According to HSE06, Sn8Bi2AsP3 (Pm, No. 6) has a DOS near EF (about ±0.4 eV) of 0.338 states/eV per atom.

At the MACE-MPA-0 (machine-learned potential) level, the (001) TaNb11 surface (Immm, No. 71) (14.8 Å film) shows a surface energy of 2.2 J/m2.